First-principles data

compound, system, theory, remark, E_def(surface) [eV], E(adsorbate in adsorbed geometry) − E(relaxed free adsorbate) [eV], interaction energy of the deformed adsorbate and surface [eV], nonlocal dispersion contribution to the adsorption energy [eV]
Mo(CO)6 on an a-SiO2 surface with an OH density of 4.1 nm⁻², "coverage 0.69 per nm², intact", r2SCAN+rVV10, "one small patch, and a learned potential made the glass; the surface is metastable, as it has a lower form", 0.15, 0.07, -0.98, -0.51